Simulation summary

| formula | system | method | remark | Arrhenius activation energy of the reaction from the adsorbed state (250 °C) [eV] | log10 of the rate constant of the reaction from the adsorbed state in s⁻¹ (250 °C) |
|---|---|---|---|---|---|
| amorphous SiO2 with 4.1 OH per nm² | reaction O-H* + Ru(acac)3 → O-Ru(acac)2* + Hacac (Ru(acac)3 = tris(acetylacetonato)ruthenium) at a full inhibitor layer of (dimethylamino)trimethylsilane (bound by SiMe3(NMe2) + H* → SiC3H9* + C2H7N; 2.8 per nm²), less one molecule per cell,, 1.45 nm² cell, gas at 10 Pa | transition-state theory on optB88-vdW//r2SCAN+rVV10 | not checked against measurements; crowded by its periodic images; from a constrained structure, not a true saddle; one patch of a glass that a learned potential made; the slab has a lower form; the top may be a constrained point on the way into the layer; with estimated vibrations | 1.83 | -7.1 |